{"formula": "chalcopyrite CuAlSe₂", "sg": "I4̄2d", "case": "Te atom occupying a Se lattice site, 1 out of 16", "xc": "r2SCAN", "unit-cell edge length a [Å]": 5.626, "c [Å]": 11.09, "average distance from the dopant site to its 4 nearest neighbors [Å]": 2.560, "atomic volume change ΔΩ/Ω_0 [%]": 1.590}
{"formula": "TiPdSi₂", "sg": "P2₁/m", "xc": "PET-OMat-S (machine-learned potential)", "enthalpy of formation [eV/atom]": -0.49}
{"formula": "CoAg", "case": "film with its surfaces parallel to the (112̄0) planes, approx. thickness 8 Å, Al instead of the outermost Ag", "xc": "PBEsol", "net magnetic moment μ [μB/atom]": 0.81}
{"formula": "wurtzite CdTe(112̄0) surface", "sg": "P6₃mc", "case": "9.4 Å thin film", "xc": "PBE", "CBM depth below vacuum [eV]": 3.86, "measured": "CdTe (cubic, F-43m): electron affinity 4.28 eV"}